Task: estimate the a mean-field microkinetic model on RPBE//rev-vdW-DF2 (worse than guessing on published processes) result for thermal ALD of Rh on Rh(211) from Rh(C2H4)2(acac), then HCOOH (doses: 10 Pa for 2 s then 100 Pa for 10 s, with 5 s purges, acac: acetylacetonate) (remark: this model missed its lab check; every site acts as a step edge in the model; the model has no sink for the precursor's carbon, so any that stays limits growth; no growth of Rh; that may be false, as this functional puts deposition too far uphill).
Answer: net growth per cycle of rhodium at a deposition temperature of 200 °C 0.013 atoms/nm², net growth per cycle of rhodium at a deposition temperature of 300 °C 0.058 atoms/nm² and net growth per cycle of rhodium at a deposition temperature of 400 °C 0.067 atoms/nm²